First-principles data

Within the Boltzmann equation for a metal (on r²SCAN's electron-phonon coupling, with PBEsol's spin-orbit correction), Mg2PtAg (#225) (spin-orbit: if heavy) is found to have a ρ_ph(300 K) from r2SCAN with any SOC correction of 5.37 uOhm cm, a minimum over directions of the phonon-limited resistivity ρ at room temperature (r2SCAN, with SOC correction if any) of 5.37 uOhm cm, a resistivity anisotropy ρ_max/ρ_min (r2SCAN, with any spin-orbit correction) of 1.00, a r2SCAN electron mean free path at room temperature, including any spin-orbit correction of 20.3 nm, an electron mean free time in the Drude model at room temperature of 16.5 fs and an electrical resistivity of a square nanowire 8 nm wide at room temperature (r2SCAN, with any SOC correction) of 17.5 uOhm cm.
Sc4GaGe3O4 (#115) (spin-orbit: if heavy) was studied in phonons alone in r²SCAN, at 300 K, where its ρ_ph(300 K) from r2SCAN with any SOC correction equals 17.63 uOhm cm and its r2SCAN electron mean free path at room temperature, including any spin-orbit correction equals 8.6 nm.
Within the Boltzmann equation for a metal (on r²SCAN's electron-phonon coupling, with PBEsol's spin-orbit correction), ordered Hf1.5Zr0.5B3 (#38) (spin-orbit: if heavy) is found to have a ρ_ph(300 K) from r2SCAN with any SOC correction of 15.19 uOhm cm, an electron-phonon resistivity at room temperature along the direction of highest conductivity of 11.56 uOhm cm, a ρ_max/ρ_min over crystal directions of 1.62, a r2SCAN electron mean free path at room temperature, including any spin-orbit correction of 12.8 nm, a Drude relaxation time at room temperature (r2SCAN, with any spin-orbit correction) of 18.8 fs and an electrical resistivity of a square nanowire 8 nm wide at room temperature (r2SCAN, with any SOC correction) of 21.7 uOhm cm.
Within the Boltzmann equation for a metal (on r²SCAN's electron-phonon coupling, with PBEsol's spin-orbit correction), SrPtAl4Si2 (#123) (spin-orbit: if heavy) is found to have a ρ_ph(300 K) from r2SCAN with any SOC correction of 30.75 uOhm cm, an electron-phonon resistivity at room temperature along the direction of highest conductivity of 26.71 uOhm cm, a ρ_max/ρ_min over crystal directions of 1.65, a r2SCAN electron mean free path at room temperature, including any spin-orbit correction of 12.2 nm, a Drude relaxation time at room temperature (r2SCAN, with any spin-orbit correction) of 16.3 fs and an electrical resistivity of a square nanowire 8 nm wide at room temperature (r2SCAN, with any SOC correction) of 63.4 uOhm cm.
ScZr2B6 (#191) (spin-orbit: if heavy) was studied in phonons alone in r²SCAN, at 300 K, where its ρ_ph(300 K) from r2SCAN with any SOC correction equals 6.53 uOhm cm and its r2SCAN electron mean free path at room temperature, including any spin-orbit correction equals 23.9 nm.
CaSc4B4ON2 (#164) (spin-orbit: if heavy) was studied in phonons alone in r²SCAN, at 300 K, where its ρ_ph(300 K) from r2SCAN with any SOC correction equals 42.56 uOhm cm and its r2SCAN electron mean free path at room temperature, including any spin-orbit correction equals 6.8 nm.
Within phonons alone in r²SCAN, at 300 K, MgTi5B4N4 (#166) (spin-orbit: if heavy) is found to have a ρ_ph(300 K) from r2SCAN with any SOC correction of 63.62 uOhm cm and a r2SCAN electron mean free path at room temperature, including any spin-orbit correction of 3.2 nm.
NiPdP4 (#10) (spin-orbit: if heavy) was studied in phonons alone in r²SCAN, at 300 K, where its ρ_ph(300 K) from r2SCAN with any SOC correction equals 18.55 uOhm cm and its r2SCAN electron mean free path at room temperature, including any spin-orbit correction equals 23.8 nm.
TaNb2Mo3 (P-3m1) (spin-orbit: if heavy) was studied in the Boltzmann equation for a metal (on r²SCAN's electron-phonon coupling, with PBEsol's spin-orbit correction), where its ρ_ph(300 K) from r2SCAN with any SOC correction equals 5.34 uOhm cm, its minimum over directions of the phonon-limited resistivity ρ at room temperature (r2SCAN, with SOC correction if any) equals 5.01 uOhm cm, its resistivity anisotropy ρ_max/ρ_min (r2SCAN, with any spin-orbit correction) equals 1.10, its r2SCAN electron mean free path at room temperature, including any spin-orbit correction equals 14.9 nm, its Drude relaxation time at room temperature (r2SCAN, with any spin-orbit correction) equals 16.4 fs and its line resistivity at 8 nm linewidth and 300 K (square cross-section) equals 12.2 uOhm cm.
MgRhIn (P42/mmc) (spin-orbit: if heavy) was studied in phonons alone in r²SCAN, at 300 K, where its ρ_ph(300 K) from r2SCAN with any SOC correction equals 5.78 uOhm cm and its r2SCAN electron mean free path at room temperature, including any spin-orbit correction equals 22.9 nm.
Within the Boltzmann equation for a metal (on r²SCAN's electron-phonon coupling, with PBEsol's spin-orbit correction), D019 WIr3 (spin-orbit: if heavy) is found to have a ρ_ph(300 K) from r2SCAN with any SOC correction of 22.41 uOhm cm, a minimum over directions of the phonon-limited resistivity ρ at room temperature (r2SCAN, with SOC correction if any) of 19.67 uOhm cm, a resistivity anisotropy ρ_max/ρ_min (r2SCAN, with any spin-orbit correction) of 1.22, a r2SCAN electron mean free path at room temperature, including any spin-orbit correction of 5.7 nm, a Drude relaxation time at room temperature (r2SCAN, with any spin-orbit correction) of 10.4 fs and a line resistivity at 8 nm linewidth and 300 K (square cross-section) of 27.0 uOhm cm.
Within the Boltzmann equation for a metal (on r²SCAN's electron-phonon coupling, with PBEsol's spin-orbit correction), HfNbMoGa2 (Cmmm) (spin-orbit: if heavy) is found to have a ρ_ph(300 K) from r2SCAN with any SOC correction of 21.05 uOhm cm, a minimum over directions of the phonon-limited resistivity ρ at room temperature (r2SCAN, with SOC correction if any) of 9.77 uOhm cm, a resistivity anisotropy ρ_max/ρ_min (r2SCAN, with any spin-orbit correction) of 5.16, a r2SCAN electron mean free path at room temperature, including any spin-orbit correction of 10.1 nm, a Drude relaxation time at room temperature (r2SCAN, with any spin-orbit correction) of 20.2 fs and an electrical resistivity of a square nanowire 8 nm wide at room temperature (r2SCAN, with any SOC correction) of 16.1 uOhm cm.
Within phonons alone in r²SCAN, at 300 K, AlB2-type VB2 (#191) (spin-orbit: if heavy) is found to have a ρ_ph(300 K) from r2SCAN with any SOC correction of 8.04 uOhm cm and a r2SCAN electron mean free path at room temperature, including any spin-orbit correction of 9.6 nm.
BiThTe (#129) (spin-orbit: if heavy) was studied in the Boltzmann equation for a metal (on r²SCAN's electron-phonon coupling, with PBEsol's spin-orbit correction), where its ρ_ph(300 K) from r2SCAN with any SOC correction equals 30.15 uOhm cm, its minimum over directions of the phonon-limited resistivity ρ at room temperature (r2SCAN, with SOC correction if any) equals 20.69 uOhm cm, its resistivity anisotropy ρ_max/ρ_min (r2SCAN, with any spin-orbit correction) equals 17.11, its r2SCAN electron mean free path at room temperature, including any spin-orbit correction equals 7.5 nm, its Drude relaxation time at room temperature (r2SCAN, with any spin-orbit correction) equals 11.4 fs and its electrical resistivity of a square nanowire 8 nm wide at room temperature (r2SCAN, with any SOC correction) equals 40.1 uOhm cm.
WP (#109) (spin-orbit: if heavy) was studied in the Boltzmann equation for a metal (on r²SCAN's electron-phonon coupling, with PBEsol's spin-orbit correction), where its ρ_ph(300 K) from r2SCAN with any SOC correction equals 27.18 uOhm cm, its minimum over directions of the phonon-limited resistivity ρ at room temperature (r2SCAN, with SOC correction if any) equals 24.47 uOhm cm, its resistivity anisotropy ρ_max/ρ_min (r2SCAN, with any spin-orbit correction) equals 1.18, its r2SCAN electron mean free path at room temperature, including any spin-orbit correction equals 4.5 nm, its Drude relaxation time at room temperature (r2SCAN, with any spin-orbit correction) equals 7.1 fs and its line resistivity at 8 nm linewidth and 300 K (square cross-section) equals 33.9 uOhm cm.
LiTi4N4 (#139) (spin-orbit: if heavy) was studied in phonons alone in r²SCAN, at 300 K, where its ρ_ph(300 K) from r2SCAN with any SOC correction equals 29.29 uOhm cm and its r2SCAN electron mean free path at room temperature, including any spin-orbit correction equals 3.6 nm.
Within phonons alone in r²SCAN, at 300 K, B2 YRh (spin-orbit: if heavy) is found to have a ρ_ph(300 K) from r2SCAN with any SOC correction of 5.93 uOhm cm and a r2SCAN electron mean free path at room temperature, including any spin-orbit correction of 27.1 nm.
potarite (PdHg) (#123) (spin-orbit: if heavy) was studied in the Boltzmann equation for a metal (on r²SCAN's electron-phonon coupling, with PBEsol's spin-orbit correction), where its ρ_ph(300 K) from r2SCAN with any SOC correction equals 4.45 uOhm cm, its electron-phonon resistivity at room temperature along the direction of highest conductivity equals 3.06 uOhm cm, its ρ_max/ρ_min over crystal directions equals 1.89, its r2SCAN electron mean free path at room temperature, including any spin-orbit correction equals 30.1 nm, its Drude relaxation time at room temperature (r2SCAN, with any spin-orbit correction) equals 25.6 fs and its electrical resistivity of a square nanowire 8 nm wide at room temperature (r2SCAN, with any SOC correction) equals 16.3 uOhm cm.
Within phonons alone in r²SCAN, at 300 K, Nb2SiS (P-6m2) (spin-orbit: if heavy) is found to have a ρ_ph(300 K) from r2SCAN with any SOC correction of 37.26 uOhm cm and a r2SCAN electron mean free path at room temperature, including any spin-orbit correction of 11.8 nm.
Within the Boltzmann equation for a metal (on r²SCAN's electron-phonon coupling, with PBEsol's spin-orbit correction), B2 HfRu (Pm-3m) (spin-orbit: if heavy) is found to have a ρ_ph(300 K) from r2SCAN with any SOC correction of 5.97 uOhm cm, a minimum over directions of the phonon-limited resistivity ρ at room temperature (r2SCAN, with SOC correction if any) of 5.97 uOhm cm, a resistivity anisotropy ρ_max/ρ_min (r2SCAN, with any spin-orbit correction) of 1.00, a r2SCAN electron mean free path at room temperature, including any spin-orbit correction of 49.0 nm, an electron mean free time in the Drude model at room temperature of 50.0 fs and an electrical resistivity of a square nanowire 8 nm wide at room temperature (r2SCAN, with any SOC correction) of 38.4 uOhm cm.
Within phonons alone in r²SCAN, at 300 K, Zr5C3N2 (#139) (spin-orbit: if heavy) is found to have a ρ_ph(300 K) from r2SCAN with any SOC correction of 17.06 uOhm cm and a r2SCAN electron mean free path at room temperature, including any spin-orbit correction of 8.8 nm.
C11b WSi2 (spin-orbit: if heavy) was studied in the Boltzmann equation for a metal (on r²SCAN's electron-phonon coupling, with PBEsol's spin-orbit correction), where its ρ_ph(300 K) from r2SCAN with any SOC correction equals 10.79 uOhm cm, its minimum over directions of the phonon-limited resistivity ρ at room temperature (r2SCAN, with SOC correction if any) equals 8.58 uOhm cm, its resistivity anisotropy ρ_max/ρ_min (r2SCAN, with any spin-orbit correction) equals 1.44, its r2SCAN electron mean free path at room temperature, including any spin-orbit correction equals 51.2 nm, its electron mean free time in the Drude model at room temperature equals 64.7 fs and its electrical resistivity of a square nanowire 8 nm wide at room temperature (r2SCAN, with any SOC correction) equals 29.2 uOhm cm.
Na4Au2O (P4/nmm) (spin-orbit: if heavy) was studied in the Boltzmann equation for a metal (on r²SCAN's electron-phonon coupling, with PBEsol's spin-orbit correction), where its ρ_ph(300 K) from r2SCAN with any SOC correction equals 10.97 uOhm cm, its minimum over directions of the phonon-limited resistivity ρ at room temperature (r2SCAN, with SOC correction if any) equals 7.39 uOhm cm, its resistivity anisotropy ρ_max/ρ_min (r2SCAN, with any spin-orbit correction) equals 52.74, its r2SCAN electron mean free path at room temperature, including any spin-orbit correction equals 21.0 nm, its electron mean free time in the Drude model at room temperature equals 21.6 fs and its electrical resistivity of a square nanowire 8 nm wide at room temperature (r2SCAN, with any SOC correction) equals 22.0 uOhm cm.
Within the Boltzmann equation for a metal (on r²SCAN's electron-phonon coupling, with PBEsol's spin-orbit correction), HfTiSi2Te2 (#99) (spin-orbit: if heavy) is found to have a ρ_ph(300 K) from r2SCAN with any SOC correction of 21.50 uOhm cm, an electron-phonon resistivity at room temperature along the direction of highest conductivity of 14.77 uOhm cm, a ρ_max/ρ_min over crystal directions of 16.60, a r2SCAN electron mean free path at room temperature, including any spin-orbit correction of 14.3 nm, a Drude relaxation time at room temperature (r2SCAN, with any spin-orbit correction) of 24.1 fs and an electrical resistivity of a square nanowire 8 nm wide at room temperature (r2SCAN, with any SOC correction) of 34.4 uOhm cm.
TiP-type HfAs (#194) (spin-orbit: if heavy) was studied in the Boltzmann equation for a metal (on r²SCAN's electron-phonon coupling, with PBEsol's spin-orbit correction), where its ρ_ph(300 K) from r2SCAN with any SOC correction equals 46.92 uOhm cm, its minimum over directions of the phonon-limited resistivity ρ at room temperature (r2SCAN, with SOC correction if any) equals 39.80 uOhm cm, its resistivity anisotropy ρ_max/ρ_min (r2SCAN, with any spin-orbit correction) equals 1.84, its r2SCAN electron mean free path at room temperature, including any spin-orbit correction equals 7.6 nm, its electron mean free time in the Drude model at room temperature equals 14.9 fs and its electrical resistivity of a square nanowire 8 nm wide at room temperature (r2SCAN, with any SOC correction) equals 64.9 uOhm cm.
Within the Boltzmann equation for a metal (on r²SCAN's electron-phonon coupling, with PBEsol's spin-orbit correction), Hf2AsSe2 (#166) (spin-orbit: if heavy) is found to have a ρ_ph(300 K) from r2SCAN with any SOC correction of 69.05 uOhm cm, an electron-phonon resistivity at room temperature along the direction of highest conductivity of 47.50 uOhm cm, a ρ_max/ρ_min over crystal directions of 15.68, a r2SCAN electron mean free path at room temperature, including any spin-orbit correction of 3.7 nm, a Drude relaxation time at room temperature (r2SCAN, with any spin-orbit correction) of 5.5 fs and an electrical resistivity of a square nanowire 8 nm wide at room temperature (r2SCAN, with any SOC correction) of 60.7 uOhm cm.
NbMo7AsSe (#99) (spin-orbit: if heavy) was studied in phonons alone in r²SCAN, at 300 K, where its ρ_ph(300 K) from r2SCAN with any SOC correction equals 41.64 uOhm cm and its r2SCAN electron mean free path at room temperature, including any spin-orbit correction equals 4.7 nm.
Nb2GaC MAX phase (spin-orbit: if heavy) was studied in phonons alone in r²SCAN, at 300 K, where its ρ_ph(300 K) from r2SCAN with any SOC correction equals 23.57 uOhm cm and its r2SCAN electron mean free path at room temperature, including any spin-orbit correction equals 6.0 nm.
ordered Hf0.5Zr0.5Os (#225) (spin-orbit: if heavy) was studied in the Boltzmann equation for a metal (on r²SCAN's electron-phonon coupling, with PBEsol's spin-orbit correction), where its ρ_ph(300 K) from r2SCAN with any SOC correction equals 5.15 uOhm cm, its minimum over directions of the phonon-limited resistivity ρ at room temperature (r2SCAN, with SOC correction if any) equals 5.15 uOhm cm, its resistivity anisotropy ρ_max/ρ_min (r2SCAN, with any spin-orbit correction) equals 1.00, its r2SCAN electron mean free path at room temperature, including any spin-orbit correction equals 61.5 nm, its Drude relaxation time at room temperature (r2SCAN, with any spin-orbit correction) equals 60.7 fs and its electrical resistivity of a square nanowire 8 nm wide at room temperature (r2SCAN, with any SOC correction) equals 35.9 uOhm cm.
Within phonons alone in r²SCAN, at 300 K, TiMoSi4 (#22) (spin-orbit: if heavy) is found to have a ρ_ph(300 K) from r2SCAN with any SOC correction of 25.88 uOhm cm and a r2SCAN electron mean free path at room temperature, including any spin-orbit correction of 10.1 nm.
Within phonons alone in r²SCAN, at 300 K, Li4Cu3Ge2C6 (#150) (spin-orbit: if heavy) is found to have a ρ_ph(300 K) from r2SCAN with any SOC correction of 16.12 uOhm cm and a r2SCAN electron mean free path at room temperature, including any spin-orbit correction of 25.7 nm.
Within phonons alone in r²SCAN, at 300 K, Zr2CN (#194) (spin-orbit: if heavy) is found to have a ρ_ph(300 K) from r2SCAN with any SOC correction of 23.95 uOhm cm and a r2SCAN electron mean free path at room temperature, including any spin-orbit correction of 12.4 nm.